First-principles data

| Crystal | Case | Method | Remark | C_Q (e²qQ/h) of ¹⁷O [MHz] |
|---|---|---|---|---|
| InGaZnO₄ with an amorphous structure | O atom (bonded to 1 In and 2 Zn; 3.00 Å from the defect) at interstitial H (charge +1; as a hydroxyl; nearest metals Zn at 2.5 Å, Ga at 2.5 Å, In at 2.6 Å, In at 3.4 Å and In at 3.4 Å) | HSE06 on r²SCAN geometries | such values missed their lab check; a learned potential made the glass | 4.74 |